DFT results

- Ir(111) (clean surface), surface Ir atom (bonded to 9 Ir, and to Cl of the adsorbate; level with the adsorbate-free surface's top heavy atom; one of 4 alike) beside reacted SiCl4 (split into Cl3Si (on Ir) and Cl (on Ir)), surface coverage 0.98 nm⁻²: RPBE ΔSCF on r2SCAN+rVV10 geometries (remark: its lab check passed, but had no case like this; other products may be lower) Ir 4f7/2 core-level binding energy (CLBE, Fermi-level reference, aligned to one measured peak) 60.45 eV, Ir 4f7/2 chemical shift referenced to the substrate's own Ir 4f7/2 line -0.36 eV